{"formula": "Zn4S2SeTe", "sg": "#156", "case": "P3m1 ordered phase, 30% dissimilar pairs", "xc": "DFT-PBEsol", "E_rel (reference: P3m1 ordering, 20% unlike pairs) [meV per atom]": 0.021}